DFT results

| crystal | space group | theory | calculated lowest direct bandgap [eV] |
|---|---|---|---|
| monoclinic ordered Hg$_{0.25}$Zn$_{0.75}$O | C2, no. 5 | DFT-HSE06 | 2.32 |